We ran r2SCAN on RbNa4Ag3F12 (space group Im-3) and found that its calculated band gap is 0.00 eV.
We ran HSE06 on BiAm3Ru4O14 (space group R-3m) and found that its calculated band gap is 0.80 eV.